DD-PBE0 on HSE06 geometries predicts that a Co substitutional on Mg (Co_Mg) in MgO (magnesia) (charge -1, spin 1, about Oh symmetry, nucleus: Co with 6 O at 2.21 Å, part of the defect and with the most spin) (remark: not checked against measurements) has a ⁵⁹Co NQCC of 0.00 MHz. DD-PBE0 on HSE06 geometries predicts that Co on In's site in bixbyite In2O3 [Ia-3] (charge -1, spin 3/2, on the In site with 6 O at a mean 2.19 Å, about C2 symmetry, nucleus: Co with 6 O at 2.09 to 2.24 Å, part of the defect and with the most spin) (remark: not checked against measurements) has a ⁵⁹Co NQCC of 66.4 MHz.